DFT results

Task: estimate the HLE17 result for the Na_Ag defect in rhombohedral Ag2C2CaO6 (R-3, no. 148) (1 out of 8).
Answer: calculated widest gap near the Fermi level 3.182 eV and calculated gap between filled and empty levels 3.182 eV

Q: What does HSE06 give for the Pt_Pd defect (9-fold site) in orthorhombic BaGa2Pd5 (Immm, no. 71) (1 out of 20)?
A: The density of states within about 0.4 eV of the Fermi level is 0.246 states/eV per atom.

Task: estimate the LDA result for a free-standing 2D crystal of orthorhombic S3SeSnZr (Pmn21, no. 31) (2-layer slab) (remark: doubtful).
Answer: work function 6.42 eV

Q: What does SCAN+rVV10 give for the neutral v_Co defect (10-fold site) in hexagonal CaCo6Sb4 (P-6m2, no. 187) (cell size N_atoms = 33)?
A: The density of states within about 0.4 eV of the Fermi level is 0.453 states/eV per atom, the spin polarisation near the Fermi level is -6.09 %, the net spin moment of the cell is 19.01 μB and the largest spin moment on one atom is 1.463 μB.

Task: estimate the r²SCAN result for the neutral v_C defect (next to 3 Nb and 3 Y) in triclinic C3Nb2Y2 (P-1, no. 2) (35-site supercell, all Δμ = 0 relative to the elemental phases).
Answer: formation energy 2.29 eV

Q: What does r²SCAN give for Ti5Pt5Ge3Si2 (Imm2)?
A: The lattice constant a is 4.181 Å, the lattice constant b is 20.91 Å and the lattice constant c is 5.918 Å.

Task: estimate the rigid-ion Morse (force field) result for orthorhombic BaO8Sn2Sr3 (Amm2, no. 38) (remark: doubtful: the cell and its end members may not have kept one structure).
Answer: energy of mixing from Ba2SnO4 and Sr2SnO4 in the I4/mmm structure 6.589 meV/atom

Task: estimate the HSE06 result for the Na_Ca defect in hexagonal Ba3CaSr3 (P63/m, no. 176) (doped with 16.7% sodium).
Answer: density of states within about 0.4 eV of the Fermi level 1.214 states/eV per atom

Q: What does r2SCAN+rVV10 give for the Ti_In defect (site 1 of 3) in rhombohedral In7Te10 (R32, no. 155) (1 out of 14) (remark: doubtful: it includes the strain energy of another functional's geometry)?
A: The substitution energy is 0.86 eV.

Q: What does r²SCAN give for monoclinic GaIn6P3Sb4 (Cm, no. 8)?
A: The density is 5.319 g/cm³, the mean distance to the nearest neighbour is 2.618 Å, the lattice constant a is 19.12 Å, the lattice constant b is 4.393 Å, the lattice constant c is 10.71 Å and the β of the conventional cell is 111.7 °.

Task: estimate the HSE06 result for a neutral O interstitial in V5B2Ge (I4/mcm) (32-atom cell, from the pure elements) (remark: doubtful: it includes the strain energy of another functional's geometry).
Answer: formation energy -2.49 eV

Task: estimate the HISS result for the La_Sr defect (site 2 of 2) in trigonal Fe2O9ScSr3 (P-3m1, no. 164) (1 out of 9).
Answer: net spin moment of the cell 22 μB and largest spin moment on one atom 3.631 μB

Q: What does PET-MAD-S 1.6 (machine-learned potential) give for Sn5Si3C4Ge4 (Cm)?
A: The formation energy is 0.38 eV/atom.

Task: estimate the r2SCAN+SOC result for tetragonal NbRh8 (100) (I4/mmm, no. 139) (8.1 Å thick).
Answer: surface energy 2.61 J/m2

Task: estimate the rev-vdW-DF2 result for a free-standing 2D crystal of 16H polytype of CdI2 (P63mc, no. 186) (1-layer-thick film).
Answer: calculated band gap 2.40 eV
Measurements on bulk CdI2 (phase not stated) find a band gap of 3.5 eV.

Q: What does HSE06 give for orthorhombic Al2Cu2Zn (100) (Pmmn, no. 59) (8.1 Å thick)?
A: The density of states within about 0.2 eV of the Fermi level is 0.286 states/eV per atom.

Task: estimate the vdW-DF-cx result for a free-standing 2D crystal of monoclinic I6Pb5S2 (C2/m, no. 12) (2-layer slab).
Answer: ionization potential 5.85 eV

Q: What does r2SCAN+SOC give for the (010) surface of ZrPt6Zn5 (Cmmm) (18.0 Å film)?
A: The work function is 4.75 eV.

Task: estimate the r²SCAN result for Th2Tl2Au2Se5S (Amm2) (remark: doubtful: it includes the strain energy of another functional's geometry).
Answer: energy of mixing from ThTlAuSe3 and ThTlAuS3 in the Cmcm structure 2.114 meV/atom

Task: estimate the PBEsol result for the (10-10) surface of Mg3VRh4 (R-3m) (5.0 Å film).
Answer: density of states within about 0.2 eV of the Fermi level 0.697 states/eV per atom

Task: estimate the r²SCAN result for Cd substituting for Bi in Nb3Bi (Pm-3n) (1 in 8).
Answer: lattice constant a 5.347 Å, mean distance from the doped site to its 12 nearest neighbours 2.972 Å and change in volume per atom -0.264 %

Task: estimate the vdW-DF-cx result for Ba substituting for Ca in CaMgNi2In4 (Amm2) (1 in 4) (remark: doubtful: it includes the strain energy of another functional's geometry).
Answer: substitution energy 0.50 eV

Q: What does vdW-DF-cx give for the neutral B_Ga defect in orthorhombic Al2As4BGa (Pmm2, no. 25) (64-site supercell, all Δμ = 0 relative to the elemental phases) (remark: doubtful: it includes the strain energy of another functional's geometry)?
A: The formation energy is 1.42 eV.

Task: estimate the r²SCAN result for wurtzite InAs (P63mc).
Answer: bulk modulus 58 GPa
In the lab, InAs (zincblende, F-43m) shows a bulk modulus of 60 GPa.

Task: estimate the HSE06 result for hexagonal Ba2Ge3Mg6 (P-62m, no. 189) (remark: doubtful: it includes the strain energy of another functional's geometry).
Answer: formation energy -0.38 eV/atom

Q: What does LDA give for Mo substituting for Pb in galena (PbS) (Fm-3m) (1 in 16) (remark: doubtful: the moment doesn't fit the electron count, so bands are partly filled on this k-mesh)?
A: The net spin moment of the cell is 3.263 μB and the largest spin moment on one atom is 2.434 μB.

Task: estimate the PET-MAD-S 1.6 (machine-learned potential) result for Cu4Zn2Sn2SeS3Te4 (Cm).
Answer: transverse speed of sound in a polycrystal 2.082 km/s and elastic Debye temperature 238.9 K

Q: What does r²SCAN give for tetragonal Mg3Se4Sn (100) (I-42m, no. 121) (6.1 Å thick)?
A: The ionization potential is 5.46 eV.

Task: estimate the HSE06 result for the neutral v_Cu defect in tetragonal Cu4P2Sc (P42/mnm, no. 136) (28-site supercell, all Δμ = 0 relative to the elemental phases) (remark: doubtful: it includes the strain energy of another functional's geometry).
Answer: formation energy 0.26 eV

Q: What does r2SCAN+D3(BJ)-ATM give for Sb substituting for Al in chalcopyrite CuAlS2 (I-42d) (1 in 8)?
A: The calculated widest gap near the Fermi level is 1.440 eV and the calculated gap between filled and empty levels is 1.440 eV.
When undoped CuAlS2 (chalcopyrite, I-42d) is measured, the band gap is 3.6 eV.

Q: What does r²SCAN give for orthorhombic Cd5RuZn (Immm, no. 71)?
A: The density of states within about 0.4 eV of the Fermi level is 0.398 states/eV per atom.

Task: estimate the r²SCAN result for a neutral Ba vacancy in trigonal BaSi2 (P-3m1) (27-atom cell).
Answer: mean outward shift of the defect site's first shell of neighbours 0.044 Å and largest shift of a host atom 0.126 Å